Crystal & Symmetry & System & Method & Result \\
\hline
AcInF6 & Fm-3m & - & r²SCAN shifted to the HSE06 gap & direct absorption onset at α = 10 μm⁻¹ 8.70 eV; absorption coefficient at 589 nm from direct transitions 0.00 per μm; photovoltaic efficiency limit of a 0.5 μm film from direct optical transitions 0.0 % \\
tetragonal AgAsLi2S4 & No. 121 & - & r²SCAN shifted to the HSE06 gap & refractive index perpendicular to the c axis at 589 nm 2.48; refractive index at 589 nm for light polarized along c 2.37 \\
orthorhombic Al2CaLa & No. 38 & - & r2SCAN & bandwidth of hyperbolic dispersion 0.00 eV; absorptive part ε2 of the interband dielectric function averaged from 800 to 2500 nm 28 \\
hexagonal AlRu3Y2 & No. 194 & - & r2SCAN & perceptual lightness L* 81; CIELAB a* -1; color parameter b* 0.00; CIELAB chroma C* 1 \\
monoclinic Ag2AuCu2Zn2 & No. 12 & - & r2SCAN & absorption cross section per particle volume (C_abs/V) for a small sphere immersed in water, 400 to 700 nm 27 μm²/μm³; absorption cross section per particle volume (C_abs/V) for a small sphere immersed in water, 700 to 1350 nm 0.94 μm²/μm³ \\
monoclinic C5H11MnNO6 & No. 9 & - & r²SCAN+U+rVV10 & magnitude of e²qQ/h at the Mn site 5.15 MHz; highest-frequency Mn NQR line 1.36 MHz \\
tetragonal AgGa2Sc2 & No. 127 & - & r2SCAN & bulk modulus B0 90 GPa \\
Ba2MgCu3As4 & P-4m2 & - & r2SCAN & average net Bader charge per Ba atom 1.29 e; average net Bader charge per Mg atom 1.59 e; average net Bader charge per Cu atom 0.07 e; average net Bader charge per As atom -1.09 e \\
monoclinic Cl6Hg3PuS2 & No. 12 & - & r²SCAN+rVV10 & nearest-neighbour Hg–S distance 2.41 Å; nearest-neighbour Pu–Cl distance 2.58 Å \\
triclinic C34H20N2O8 & No. 2 & - & r²SCAN+rVV10 & valence-band separation Ev1 − Ev2 1.39 eV \\
cubic Co8MnS8 & No. 225 & - & r2SCAN & formation enthalpy -0.44 eV per atom \\
CoIr5Ga4 & P4/mmm & - & r2SCAN & formation enthalpy -0.33 eV per atom \\
monoclinic Ag2Ba5Ir & No. 15 & 193Ir Mössbauer effect & r2SCAN & isomer shift (IS) at the Ir site relative to Ir metal 3.19 mm/s \\
SrTiO3 & P21/m & - & r2SCAN & Vzz at the Sr nucleus 7.80 ×10²¹ V/m²; Sr quadrupolar asymmetry parameter ηQ 0.61; magnitude of e²qQ/h at the Sr site 57.5 MHz; highest-frequency Sr NQR line 9.30 MHz; Vzz at the Ti nucleus -4.05 ×10²¹ V/m²; Ti quadrupolar asymmetry parameter ηQ 0.78 \\
cubic AgNi5Se8 & No. 216 & - & HSE06 & computed band-gap energy 0.00 eV \\
K2Nd2PaSe6 & C2/m & - & r²SCAN+rVV10 & me* (13° from a*) 1.2 m0; effective mass of electrons along the crystallographic b axis 1.4 m0; me* at 13° from c 1.6 m0 \\
triclinic Ba2MgMo4O28P8 & No. 1 & - & r²SCAN+U & density-of-states mass of conduction electrons 3.2 m0; 300 K effective density of conduction-band states NC 1.4e+20 per cm³; energy difference from the first conduction band to the next with the same spin 0.07 eV; energy separation to the opposite-spin conduction band minimum 0.16 eV; m*_DOS,h 13 m0; effective DOS Nv (T = 300 K) 1.2e+21 per cm³ \\
orthorhombic CsHgPuS3 & No. 63 & - & r²SCAN+rVV10 & energy above the convex hull 0.0 meV/atom; cohesive energy Ec 3.82 eV per atom; density 6.45 g/cc; E_form (SOC) -1.400 eV per atom \\
orthorhombic AsCaPd & No. 62 & - & r2SCAN & imaginary part of the interband dielectric function at 3 eV 9.2; imaginary part of the interband dielectric function at 5 eV 6.9 \\
orthorhombic Ir2TiV & No. 63 & - & r2SCAN & average net Bader charge per Ti atom 1.58 e; average net Bader charge per V atom 1.11 e; average net Bader charge per Ir atom -1.35 e \\
rhombohedral Cs2O12ThW3 & No. 166 & - & r2SCAN & average net Bader charge per Cs atom 0.92 e; average net Bader charge per Th atom 2.82 e; average net Bader charge per W atom 3.20 e; average net Bader charge per O atom -1.19 e \\
tetragonal Fe2Ge2Tb & No. 139 & - & r2SCAN & N_5d(EF) of Tb in states/(eV·Tb atom) 0.35; N_3d(EF) of Fe in states/(eV·Fe atom) 0.42; N_4s(EF) of Ge in states/(eV·Ge atom) 0.015; N_4p(EF) of Ge in states/(eV·Ge atom) 0.15 \\
monoclinic Cr2NpO8Pa & No. 5 & - & r²SCAN+U & μ_0M_s 0.16 T \\
orthorhombic La4NS3 & No. 65 & - & r2SCAN & real dielectric function ε1(633 nm) -1.5; imaginary permittivity ε″ at 633 nm 1.7 \\